A PKA on the O sublattice of silica (α-quartz structure, bonded to 2 Si, 180-atom cell at 0 K, kicked along [1 -0.75 -0.25 0.2], 66° from pointing at a bonded neighbour, on a line that passes 1.4 Å from the O atom 3.0 Å ahead, one trajectory after a recoil of 17.2 eV) was studied in r2SCAN molecular dynamics (remark: may be off, as a trajectory didn't conserve energy well), where its potential energy relative to the perfect crystal at 3.14 fs equals 0.91 eV, its potential energy relative to the perfect crystal at 3.95 fs equals 1.31 eV, its potential energy relative to the perfect crystal at 5.58 fs equals 2.18 eV, its potential energy relative to the perfect crystal at 8.15 fs equals 3.97 eV, its potential energy relative to the perfect crystal at 13.05 fs equals 8.20 eV and its potential energy relative to the perfect crystal at 19.73 fs equals 10.93 eV.

A PKA on the Ge sublattice of germanium [Fd3̄m] (bonded to 4 Ge, 144-atom cell at 0 K, kicked along [-1 -0.52 -0.09], 43° from pointing at a bonded neighbour, on a line that passes 1.2 Å from the Ge atom 3.8 Å ahead, one trajectory after a recoil of 17.2 eV) was studied in r2SCAN molecular dynamics, where its potential energy relative to the perfect crystal at 62.21 fs equals 10.76 eV, its potential energy relative to the perfect crystal at 87.85 fs equals 10.14 eV, its potential energy relative to the perfect crystal at 131.15 fs equals 13.78 eV, its potential energy relative to the perfect crystal at 198.65 fs equals 14.27 eV, its potential energy relative to the perfect crystal at 301.12 fs equals 11.79 eV and its potential energy relative to the perfect crystal at 447.12 fs equals 11.49 eV.

Within r2SCAN molecular dynamics, a recoiling N atom in Si3N4 (β-Si3N4 structure, off the threefold axes, bonded to 3 Si, 182-atom cell at 0 K, kicked along [-0.5 1 -0.5 -0.02], 62° from pointing at a bonded neighbour, on a line that passes 0.0 Å from the N atom 4.8 Å ahead, one trajectory after a recoil of 29.7 eV) is found to have a potential energy relative to the perfect crystal at 2.78 fs of 3.31 eV, a potential energy relative to the perfect crystal at 3.91 fs of 5.33 eV, a potential energy relative to the perfect crystal at 5.08 fs of 7.29 eV, a potential energy relative to the perfect crystal at 8.23 fs of 12.72 eV, a potential energy relative to the perfect crystal at 11.88 fs of 16.93 eV and a potential energy relative to the perfect crystal at 17.47 fs of 16.08 eV.

Within r²SCAN, a recoiling O atom in MgO [Fm-3m] (bonded to 6 Mg, 184-atom cell at 0 K, kicked along [0.2 -0.44 1], 26° from pointing at a bonded neighbour, on a line that passes 0.8 Å from the Mg atom 4.6 Å ahead, one trajectory after a recoil of 42.8 eV) (remark: not checked against measurements) is found to have a trajectory's peak potential energy above that of the defect-free crystal of 31.54 eV.